rev-vdW-DF2 run on amorphous SiO2 with 4.1 OH per nm², band of the antisymmetric Si-C stretch of CH3 bonded to Si (mixed with the skeletal bend at Si bonded to two C, Cl and O; one mode per cell) at the reacting site after the step O-H* + SiMe3Cl → O-SiMe2Cl* + CH4, 1.5 nm² cell (remark: not checked against measurements; one small patch, and a learned potential made the glass; the product may have lower forms) finished: IR intensity per cell with the field normal to the surface = 3.3 km/mol
r²SCAN+rVV10 run on acetylacetone (enol) adsorbed on bare TiC(100), coverage 0.82 per nm², intact (remark: this method missed its lab check; a bond of the surface opens) finished: Ead (negative values indicate attraction to the surface) = -1.15 eV
B3LYP-D4/C-PCM run on intermediate in the aqueous cleavage of the Si-N bond of Si(NHSiH3)2(OH)-NHSiH3 (a cluster model of silicon nitride) by H2O2 (keeping its O-O bond), 3 further explicit waters, etchant at 1 mol/L, associative path; at this point: adduct finished: Si(central)–N(leaving) bond length = 2.007 Å
LAK on r²SCAN geometries run on amorphous Ga-Zn-O with Ga:Zn = 2:1, Ga atom (bonded to 4 O; 3.16 Å from the defect) at an O vacancy holding one H (charge +1; as H on metal; the missing O was bonded to 2 Ga and 1 Zn; nearest metals Ga at 1.8 Å, Zn at 2.1 Å, Ga at 2.7 Å, Ga at 3.6 Å and Ga at 3.6 Å) (remark: such values missed their lab check; a learned potential made the glass; the sign means little, as η is near 1) finished: C_Q(⁷¹Ga) = -17.6 MHz
B3LYP-D4/C-PCM run on first transition state in the aqueous cleavage of the Si-Sb bond of SiF3-SbH2 (a cluster model of antimony-doped silicon) by HF2⁻, 3 further explicit waters, etchant at 1 mol/L, associative path; at this point: Si-F forms finished: Si(central)–Sb(leaving) bond length = 2.574 Å, magnitude of the imaginary vibrational frequency = 80 cm⁻¹, internuclear distance of the nascent Si–F bond = 2.336 Å, ∠(incoming group···central atom–leaving group) = 79 deg
r²SCAN ΔSCF on r²SCAN+rVV10 geometries run on bare wurtzite ZnO(10-10), C atom (in C9H21O3Ti; bonded to H, O and 2 C; C-O 1.44 Å, C-C 1.51 to 1.52 Å; one of 2 alike) of the adsorbed product of the step Ti(OiPr)4 → Ti(OiPr)3* + OiPr*, coverage 0.75 per nm² (remark: its lab check passed, but had no case like this; the product may have lower forms) finished: BE(C 1s) relative to E_vac of the surface prior to adsorption (single-line experimental calibration) = 291.42 eV
detailed balance with unit sticking on r²SCAN+rVV10//rev-vdW-DF2 run on CHCCHCCO on Rh(100) (remark: the same calculation in rev-vdW-DF2 missed its lab check on binding energies) finished: log10 of the rate constant for desorption in s⁻¹ at 200 °C = -49.0, log10 of the rate constant for desorption in s⁻¹ at 300 °C = -36.9, log10 of the rate constant for desorption in s⁻¹ at 400 °C = -28.5
DFT (r2SCAN) run on GaAs (space group F-43m), interstitial Ni at the Ga core of the 90° Shockley partial, Burgers vector 1/6⟨112⟩, line along ⟨110⟩, glide plane (111), core structure: glide set, with the double-period reconstruction, one defect per 16.0 Å of line (remark: not checked against measurements; includes the potential of a charged line, which depends on the cell) finished: charge transition level ε(+2/+1) at the dislocation core, relative to the bulk VBM = 0.50 eV, charge transition level ε(+1/0) at the dislocation core, relative to the bulk VBM = 0.76 eV
r²SCAN on geometries relaxed in each spin run on gaseous Cr(thd)3, from the crystal with space group C2/c, 4 formula units per primitive cell, hypothetical packing copied from the Sc analogue, an ordered model of a disordered crystal finished: energy difference E(S = 1/2) minus E(S = 3/2) = 107 kJ mol⁻¹
r²SCAN+rVV10//rev-vdW-DF2 run on MoO2Br2* → MoO2Br* + Br* over Si-terminated tetragonal MoSi2(112) in the presence of 4.0 N(CH3)2 per nm², 1.24 nm² cell (remark: the same calculation in rev-vdW-DF2 missed its lab check on clean surfaces' barriers; the surface itself rearranges; the saddle has no imaginary mode on a rigid slab) finished: reaction barrier measured from the adsorbed reactant = 0.35 eV
DFT (r2SCAN) run on an extra Rh atom in amorphous Ge2As3Se5, charge 0, mean over cells (remark: a learned potential made the glass; charge or spin leaves the guest in some cells; the guest binds to a flaw of the glass in some cells) finished: Bader net charge qB of Rh at the initial site of the migration path = 0.04 e, M_tot at the migration IS = 1 Bohr magnetons, dNN(Rh) in the initial state of migration = 2.42 Å, lattice strain energy of the amorphous network before the migration jump = 2.30 eV
LC-ωPBE-D3(BJ)/SMD//B3LYP-D4 run on the aqueous cleavage of the Si-B bond of Si(OH)3-BH3⁻ (a cluster model of boron-doped silicon) by F⁻, 3 further explicit waters, etchant at 1 mol/L, dissociative path (remark: this method missed its lab check; continuum solvation is poor at so high a charge) finished: ΔG‡(25 °C, largest rise from reactants or any earlier minimum) = 153.7 kJ mol⁻¹, lg(k/s⁻¹) per bond from Eyring theory at 25 °C and c(etchant) = 1 mol/L = -14.1
RPBE//rev-vdW-DF2 run on dissociation of adsorbed HCOOH into adsorbed CHOH and O on Ir(111) at an EtCp precoverage of 1.2 nm⁻², 1.61 nm² cell (remark: the reactant is unbound in this method, so this means little) finished: reaction barrier measured from the adsorbed reactant = 0.96 eV
r²SCAN molecular dynamics run on clean Al(110) surface after addition of 1.1 Br/nm², recoil ejection of AlBr from the surface, kick along the outward normal to the group AlBr as a whole, which has 7 Al-Al bonds to the surface and whose Al lies 2.32 Å below the highest atom, 0.90 nm² cell at 0 K, one trajectory after a recoil of 2.765 eV finished: outward normal displacement Δz of AlBr at 23.44 fs = 0.51 Å, outward normal displacement Δz of AlBr at 50.71 fs = 1.04 Å, outward normal displacement Δz of AlBr at 81.88 fs = 1.53 Å, outward normal displacement Δz of AlBr at 120.84 fs = 2.02 Å, outward normal displacement Δz of AlBr at 171.48 fs = 2.50 Å
rev-vdW-DF2 run on AlI4(a) → AlI3(a) + I(a) on the Al-terminated (110) face of Al3Ti (remark: this method puts whole depositions too far uphill; a pose with a barely broken bond is lower) finished: surface reaction energy ΔE, each adsorbate in its own cell = -1.08 eV
rev-vdW-DF2 on r²SCAN+rVV10 geometries run on TeO2 with an amorphous structure, reaction Te-O + NH3 → Te-NH2 + H-O of one molecule with one Te-O bond, at one 1.95 Å bond picked for a low transition state, with the attacked Te bonded to 4 O, and the leaving O to 2 Te at an angle of 134° to the bond (remark: the same calculation in r2SCAN+rVV10 missed its lab check on reaction energies; a learned potential made the glass; other bonds change too) finished: reaction energy relative to the gas-phase molecule and the pristine glass (negative = exothermic) = 0.30 eV